When a Ga atom (neighbours O at 1.86, 1.89, 1.89 and 1.92 Å; H at 1.80 Å; nearest metal Zn at 2.97 Å; 1.8 Å from the defect) at interstitial H (charge -1; as H on metal; nearest metals Ga at 1.8 Å, Zn at 1.8 Å, Zn at 2.0 Å, Ga at 2.7 Å and In at 3.5 Å) in amorphous phase of InGaZnO$_{4}$ (270 K/ps quench) is calculated with LAK on r2SCAN geometries (remark: such values missed their lab check; a learned potential made the glass; usually not the lowest form at this charge), the ⁷¹Ga quadrupolar coupling constant C_Q is 7.7 MHz and the quadrupolar asymmetry parameter η$_{Q}$ is 0.49.